PBEsol run on Cr₆Ge₆Zr (P6/mmm, no. 191) finished: average volume per atom = 13.6 Å3/atom
PET-OMAD-S (machine-learned potential) run on IrMgSc₂ (P4/mmm, no. 123) (remark: doubtful: it relaxed to a cell whose proportions differ from the given one's by over 8%) finished: average volume per atom = 19.7 Å3/atom